SnPb2Mg3Se6 [C2/m] by GGA-PBE → average distance between Pb and its 6 nearest neighbours 3.078 angstrom, average distance between Sn and its 6 nearest neighbours 3.047 angstrom